DFT results

compound  symmetry  system  method  remark  result
B2MoO6  Cm  -  r²SCAN  -  V/N 14.7 Å3/atom
Ba3MnTa2O9  P-3m1  -  r2SCAN+U  -  V/N 14.1 Å3/atom
sodium niobium nitride (NaNbN2)  R-3m  -  r²SCAN  -  total magnetic moment per atom 0.00 μB per atom
ordered FeGe0.2Si0.8  R-3m  -  r²SCAN  -  formation enthalpy -0.14 eV per atom
LiPSSi  Pca2_1  -  HSE  -  calculated smallest direct gap 3.53 eV
barium zirconium oxide (BaZrO3)  I4/mcm  (0 0 1) facet  r²SCAN  -  surface energy 1.17 J m⁻²
Ti-Ni-Pd compound Ti2NiPd  Pmm2  -  r²SCAN  the magnetic order is undecided  max. atomic moment 0.29 μB; μ0M 0.00 T; Fermi-level spin polarization magnitude 0.00 %; ferromagnetic stabilization energy relative to the lowest competing magnetic order -2 meV per magnetic atom
niobium iron cobalt carbide (Nb3Fe2CoC)  Fd-3m  double counting: fixed, bands: pbesol, kelvin: 600  PBEsol+DMFT at 600 K with a fixed double counting, paramagnetic  -  band gap of the paramagnetic state from DMFT 0.0 eV; correlation-induced mass enhancement calculated with DMFT 1.70; linear specific-heat coefficient γ (DMFT, per f.u.) 34.3 mJ/(mol K²); largest screened local moment along one axis from paramagnetic DMFT 0.90 μB; max. local √⟨m_z²⟩ (DMFT) 2.08 μB